When NbIr (P4/mmm) (-2.4% biaxial strain in the (100) plane) is calculated with r2SCAN (remark: doubtful), the energy relative to the unstrained cell is 31.83 meV/atom.
We ran MACE-MPA-0 (machine-learned potential) on tetragonal MgScTi₄Ni₆ intermetallic (I4/mmm) (uniaxial [110] strain of -2.4%) and found that its energy relative to the unstrained cell is 1.886 meV/atom and its uniaxial stress, positive in tension is -1.742 GPa.
When CoNi5S8 (F-43m) (+1.6% uniaxial strain along [110]) is calculated with PET-MAD-S 1.6 (machine-learned potential), the energy relative to the unstrained cell is 1.706 meV/atom and the uniaxial stress, positive in tension is 2.301 GPa.
When tetragonal strontium hafnate (I4/mcm) (uniaxial [110] strain of +0.75%) is calculated with r2SCAN, the energy relative to the unstrained cell is 0.610 meV/atom and the uniaxial stress, positive in tension is 2.091 GPa.
We ran MACE-MPA-0 (machine-learned potential) on hexagonal Zr₄NiGaN₂ (zirconium nickel gallium nitride) (P-6m2) ((0001)-plane biaxial strain: +0.75%) and found that its energy relative to the unstrained cell is 1.294 meV/atom and its mean in-plane stress, positive in tension is 1.774 GPa.
When L10-ordered PtFe (+1.6% (001) biaxial strain, out-of-plane dimension fixed) is calculated with MEAM (force field) (remark: not the ground state), the energy relative to the unstrained cell is 10.58 meV/atom and the mean in-plane stress, positive in tension is 7.593 GPa.
When LaNiCuSi2 (P4/nmm) (+1% biaxial strain in the (001) plane) is calculated with SevenNet-0 (machine-learned potential), the energy relative to the unstrained cell is 1.283 meV/atom and the mean in-plane stress, positive in tension is 1.226 GPa.
When Cu3Au-type Ni₃Sn ((001)-plane biaxial strain: +1%) is calculated with SevenNet-l3i5 (machine-learned potential), the energy relative to the unstrained cell is 1.441 meV/atom and the mean in-plane stress, positive in tension is 1.752 GPa.
When tetragonal Sr₃In₂O₆ (strontium indium oxide) (I4/mmm) ((001)-plane biaxial strain: +0.75%) is calculated with MACE-MPA-0 (machine-learned potential), the energy relative to the unstrained cell is 1.148 meV/atom and the mean in-plane stress, positive in tension is 1.482 GPa.
We ran PET-OMat-S (machine-learned potential) on orthorhombic Zn₂Ni₁₂CuAg intermetallic (Cmmm) ((001)-plane biaxial strain: -1.5%) and found that its energy relative to the unstrained cell is 4.734 meV/atom and its mean in-plane stress, positive in tension is -4.393 GPa.
We ran SevenNet-l3i5 (machine-learned potential) on tetragonal LaFe₄Al₈ intermetallic (I4/mmm) ((001)-plane biaxial strain: -2.25%) and found that its energy relative to the unstrained cell is 10.76 meV/atom and its mean in-plane stress, positive in tension is -5.013 GPa.
We ran SCAN+rVV10 on cubic NbCr₃C₄ (niobium chromium carbide) (Pm-3m) ((001)-plane biaxial strain: -1%) (remark: doubtful) and found that its energy relative to the unstrained cell is 3.325 meV/atom and its mean in-plane stress, positive in tension is -5.874 GPa.
When Ba2HfSTe2Se (Immm) (+1.6% biaxial strain in the (010) plane, other dimensions held) is calculated with CHGNet 0.3.0 (machine-learned potential), the energy relative to the unstrained cell is 3.196 meV/atom and the mean in-plane stress, positive in tension is 0.885 GPa.
We ran PET-MAD-S 1.6 (machine-learned potential) on orthorhombic AuIn₂ intermetallic (Pnma) (-3% (001) biaxial strain, out-of-plane dimension fixed) and found that its energy relative to the unstrained cell is 15.64 meV/atom and its mean in-plane stress, positive in tension is -4.051 GPa.
We ran r2SCAN on wurtzite indium phosphide (P6₃mc) (-2.4% (10-10) biaxial strain, out-of-plane dimension fixed) and found that its energy relative to the unstrained cell is 15.78 meV/atom and its mean in-plane stress, positive in tension is -4.286 GPa.
When cubic SnO₂ (tin dioxide) (Fd-3m) (uniaxial [110] strain of -3.6%) is calculated with BLYP, the energy relative to the unstrained cell is 8.533 meV/atom and the uniaxial stress, positive in tension is -4.732 GPa.
When tetragonal Ti₅Te₄ (titanium telluride) (I4/m) ((100)-plane biaxial strain: +1.6%) is calculated with PET-OMat-S (machine-learned potential), the energy relative to the unstrained cell is 2.761 meV/atom and the mean in-plane stress, positive in tension is 1.286 GPa.
We ran r2SCAN+D3(BJ) on triclinic C₄H₈N₂O₂Se (P-1) ((010)-plane biaxial strain: -1%) and found that its energy relative to the unstrained cell is 0.110 meV/atom and its mean in-plane stress, positive in tension is -0.223 GPa.
We ran MACE-MPA-0 (machine-learned potential) on InGaPAs (Cm) (+2% uniaxial strain along [001]) and found that its energy relative to the unstrained cell is 2.414 meV/atom and its uniaxial stress, positive in tension is 1.534 GPa.
We ran GFN1-xTB (tight binding) on fcc ruthenium ((111)-plane biaxial strain: +0.5%) and found that its energy relative to the unstrained cell is 1.471 meV/atom and its mean in-plane stress, positive in tension is 2.542 GPa.
We ran rSCAN on tetragonal GaAlSe₂ (gallium aluminum selenide) (I4/mcm) ((001)-plane biaxial strain: +1.5%) and found that its energy relative to the unstrained cell is 1.832 meV/atom and its mean in-plane stress, positive in tension is 0.888 GPa.
When tetragonal TaP (tantalum phosphide) (I4₁md) (uniaxial [001] strain of +2%) is calculated with PBEsol, the energy relative to the unstrained cell is 4.102 meV/atom and the uniaxial stress, positive in tension is 4.155 GPa.
We ran r2SCAN on RuNi5 (Amm2) (+3.6% biaxial strain in the (010) plane) (remark: doubtful) and found that its energy relative to the unstrained cell is 33.59 meV/atom and its mean in-plane stress, positive in tension is 13.04 GPa.
When β-acetonitrile (C2H3N) (Cmc21) (+1.5% uniaxial strain along [010]) is calculated with r2SCAN+D3(BJ), the energy relative to the unstrained cell is 0.118 meV/atom and the uniaxial stress, positive in tension is 0.265 GPa.
When tetragonal Cu₂CdHfSe₄ (copper cadmium hafnium selenide) (I-42m) (uniaxial [001] strain of +1%) is calculated with PBEsol, the energy relative to the unstrained cell is 0.210 meV/atom and the uniaxial stress, positive in tension is 0.327 GPa.
When rock-salt TaC (Fm-3m) (-2.4% biaxial strain in the (111) plane) is calculated with PET-OMat-S (machine-learned potential), the energy relative to the unstrained cell is 22.74 meV/atom and the mean in-plane stress, positive in tension is -14.30 GPa.
When monoclinic CoPd₄In₃ intermetallic (P2/m) ((001)-plane biaxial strain: +0.8%) is calculated with PET-OMat-S (machine-learned potential), the energy relative to the unstrained cell is 0.562 meV/atom and the mean in-plane stress, positive in tension is 0.688 GPa.
When trigonal In₃Ga₃P₅As (P3m1) (uniaxial [1-100] strain of -1%) is calculated with PBEsol, the energy relative to the unstrained cell is 0.775 meV/atom and the uniaxial stress, positive in tension is -1.015 GPa.
We ran PET-MAD-S 1.6+D3(BJ) (machine-learned potential) on tetragonal Ga₅Al₂Sb₇ (gallium aluminum antimonide) (I-4m2) (uniaxial [001] strain of -2.4%) and found that its energy relative to the unstrained cell is 2.589 meV/atom and its uniaxial stress, positive in tension is -1.178 GPa.
We ran MACE-MPA-0 (machine-learned potential) on monoclinic Bi₂Si₂O₇ (C2/m) ((001)-plane biaxial strain: +0.5%) and found that its energy relative to the unstrained cell is 0.349 meV/atom and its mean in-plane stress, positive in tension is 0.784 GPa.
When Sr4In2Zn6Sn3Ge5 (Fmm2) (+1.5% biaxial strain in the (001) plane, other dimensions held) is calculated with PET-OMat-S (machine-learned potential), the energy relative to the unstrained cell is 3.154 meV/atom and the mean in-plane stress, positive in tension is 1.377 GPa.
We ran PET-OMat-S (machine-learned potential) on cubic Mo₄Au₃O₁₂ (molybdenum gold oxide) (Im-3) ((001)-plane biaxial strain: +2%) and found that its energy relative to the unstrained cell is 8.311 meV/atom and its mean in-plane stress, positive in tension is 5.291 GPa.